First-principles data

Task: estimate the harmonic transition-state theory on RPBE//rev-vdW-DF2 result for the reaction RhO(hfac)* → Rh(hfac)* + O* on Rh(211) (hfac: hexafluoroacetylacetonate) (remark: the barrier may be far too high, as the path may not begin at the reactant's lowest pose; no saddle was found on the path).
Answer: log10 of the forward rate constant in s⁻¹ at 200 °C 9.2, log10 of the forward rate constant in s⁻¹ at 300 °C 10.0, log10 of the forward rate constant in s⁻¹ at 400 °C 10.7 and log10 of the reverse reaction rate per site in s⁻¹ at unit coverages and 300 °C 6.5

Task: estimate the LAK on r2SCAN geometries result for an O atom (bonded to 2 In and 1 Ga; 2.76 Å from the defect) at interstitial H (charge -1; as H on metal; nearest metals In at 1.9 Å, In at 2.0 Å, In at 3.2 Å, In at 3.4 Å and In at 3.5 Å) in amorphous In-Ga mixed oxide with a molar In-to-Ga ratio of 3:1 (remark: such values missed their lab check; a learned potential made the glass; usually not the lowest form at this charge).
Answer: ¹⁷O NMR quadrupolar coupling parameter C_Q 5.65 MHz

Task: estimate the ωB97M-V//ωB97X-D3(BJ) result for the gas-phase dissociation SnMe3(OSiMe3) → SnMe2(OSiMe3) + CH3 (remark: not checked against measurements).
Answer: BDE at 0 K 2.97 eV

Task: estimate the DFT (r2SCAN) result for polar orthorhombic (Pca21) Hf0.5Zr0.5O2 with Ca on 6.25% of the cation sites and compensating vacancies on 3.12% of the O sites ((111) film at 0% biaxial strain, one quasi-random Hf15Zr15Ca2O62 cell, single domain, axis 1 the long one and 3 along the polarization as counted from fluorite) (remark: not checked against measurements).
Answer: stiffness coefficient C44 82 GPa, stiffness coefficient C55 72 GPa and stiffness coefficient C66 104 GPa

Q: What does r2SCAN+rVV10 give for polar orthorhombic ZrO2 (space group 29) with cation-site Ba at 3.12% and compensating O vacancies on 1.56% of the O sublattice ((001) film at +3% biaxial strain, one quasi-random Zr31BaO63 cell)?
A: The average Bader charge of Ba is 1.54 e, the average Bader charge of Zr is 2.69 e and the average Bader charge of O is -1.35 e.

Q: What does RPBE give for a Si dangling bond (backed by two O and one Ge) near the interface of SiO2 on Ge(001) (1.1 Å into the amorphous SiO2 from interface 2, total charge 0, reaction: Si• + H2O → Si-OH + H) (remark: one path at one site in one model; the released atom ends up bonded, not free; more than one step, with one saddle converged; not checked against measurements)?
A: The transition-state energy relative to the isolated neutral dangling bond and gas-phase H2O is 0.76 eV.

Task: estimate the r2SCAN+rVV10 result for a single V adatom on freestanding graphene with a four-atom hole (one C and its three neighbours) passivated by one H per rim atom (6 rim atoms) (remark: this method missed its lab check; may not be converged).
Answer: penetration transition-state energy vs. free atom -1.91 eV, saddle-point energy for V permeation through the sheet, relative to bulk V 3.00 eV and energy at the top of the pass-through path measured from the adatom state on the pristine monolayer -0.83 eV

Q: What does r2SCAN+rVV10 give for a surface Ir atom (bonded to 9 Ir, and to Si of the adsorbate; 1.2 Å below the adsorbate-free surface's top heavy atom) beside reacted Si2Cl6 (split into Cl2Si (on Ir and O), Cl3OSi (with O from the slab, on Ir) and Cl (on Ir)) on (2×2) phase of fcc-site O on Ir(111) at 1/4 ML coverage (coverage 0.98 per nm²) (remark: other products may be lower)?
A: The minimum bond distance r_min(Ir–Ir) is 2.69 Å, the largest bonded Ir–Ir distance is 2.75 Å and the substrate–adsorbate bond distance d(Ir–Si) is 2.30 Å.

Q: What does binary-encounter-Bethe (BEB) theory on Hartree-Fock orbitals with an ωB97M-V threshold give for gaseous GaCl2Br (name: bromodichlorogallium) (remark: not checked against measurements)?
A: The total EI cross section (12 eV) is 0.0933 Å², the total EI cross section (15 eV) is 1.46 Å², the total EI cross section (20 eV) is 4.59 Å², the total EI cross section (30 eV) is 8.50 Å², the total EI cross section (50 eV) is 11.6 Å² and the total EI cross section (70 eV) is 12.1 Å².

Q: What does DFT (PBEsol) give for polar orthorhombic (Pca21) ZrO2 with Ce on 6.25% of the cation sites (stress-free, one quasi-random Zr30Ce2O64 cell, uniform polarization reversal with oxygen crossing the cation planes, through Pbcm) (remark: not checked against measurements)?
A: The energy barrier for polarization reversal is 134.6 meV per formula unit, the relative energy of the reversed state (initial state = 0, dopants not redistributed) is -0.1 meV per formula unit and the Ps = ΔP/2 along the c axis is 68.2 μC cm⁻².

Task: estimate the RPBE//r2SCAN+rVV10 result for the reaction In* + 3 F* + 2 CO(g) → In vacancy + InF3(CO)2(g) at a top In atom (originally bonded to 3 O and 3 F) on fluorinated bixbyite In2O3(111), with 3.4 F per nm² (1.78 nm² cell) (remark: not checked against measurements).
Answer: energy of the overall reaction per atom removed 3.35 eV

Q: What does ωB97M(2)//PBE0-D3(BJ) give for gaseous TiH2?
A: The broken-symmetry singlet–triplet energy difference, E(BS singlet) − E(triplet) is 37.0 kJ/mol.